Calculated properties

Formula	Space group	Functional	Remark	Average DOS within approximately ±0.2 eV of the Fermi level [states/eV per atom]	Electron spin polarization in an energy window around EF [%]
CsNaCrCl6	P312	HSE	doubtful: the run may have ended in a false, metastable or unconverged electronic or spin state	0.564	99.60